First-principles data

Compound  Space group  Theory  Remark  Result
Sr2Ni5Ge4  C2/m  r²SCAN  -  hyperbolic bandwidth 0.00 eV; average imaginary part of the interband relative permittivity (800–2500 nm) 27
Tl2NdSmS4  P2/m  r2SCAN+rVV10  -  average electron effective mass 0.95 mₑ
TiVS2  Pmma  r²SCAN  -  imaginary part of the interband dielectric function at 3 eV 8.1; imaginary part of the interband dielectric function at 5 eV 5.8
Ti4AuIn  Cmmm  r²SCAN  -  unscreened intraband plasma energy 3.34 eV; lowest unscreened intraband plasma energy over electric-field directions 3.21 eV; lowest bulk plasmon energy 12.87 eV; Q_LSP (−ε′/ε″) at 633 nm 0.02; total solar absorptance of an opaque surface 41 %; visible light transmittance of a 10 nm film 20 %
In2Sn2Bi3  Cmmm  r2SCAN+rVV10  -  unscreened intraband plasma energy 7.87 eV; lowest unscreened intraband plasma energy over electric-field directions 7.64 eV; lowest bulk plasmon energy 12.84 eV; Q_LSP (−ε′/ε″) at 633 nm 1.9; total solar absorptance of an opaque surface 14 %; visible light transmittance of a 10 nm film 17 %
Sc2IrGe3  Cm  r²SCAN  -  mean Bader effective charge Q_B of Sc 1.55 e; mean Bader effective charge Q_B of Ir -1.66 e; mean Bader effective charge Q_B of Ge -0.48 e
LaRh2Si2N  I4/mmm  r²SCAN  -  cell volume per atom 15.8 Å³ per atom
LiSmEu2O4  Pnma  HSE06  4f levels left out  theoretical band gap E_g 0.81 eV
FrKAt2  R-3m  r2SCAN+rVV10  -  average electron effective mass 0.28 mₑ
Y2FePdC  P4/mmm  r²SCAN  -  partial DOS of Y 4d states at E_F per eV and Y atom 0.72; partial DOS of Fe 3d states at E_F per eV and Fe atom 0.59; partial DOS of Pd 4d states at E_F per eV and Pd atom 0.16; partial DOS of C 2p states at E_F per eV and C atom 0.15
TlAg2CeBr6  R3  HSE06  -  theoretical band gap E_g 3.52 eV
Tl2Cr2TeS6  C2/m  r²SCAN  -  density-of-states mass of conduction electrons 0.86 mₑ; 300 K effective density of conduction-band states N_C 2e+19 per cm³; splitting between the lowest CB and the next like-spin CB 0.09 eV; energy distance to the bottom of the conduction band of opposite spin 0.23 eV; hole effective mass m_p* 0.82 mₑ; m_dh* 1.0 mₑ